According to DFT-r2SCAN, HfTiCSi (Pm) has a lattice constant a of 4.830 Å, a lattice constant b of 3.243 Å, a lattice constant c of 7.281 Å, a density of 7.846 g/cm³, a mean distance to the nearest neighbour of 2.225 Å and a β of the conventional cell of 98.53 °.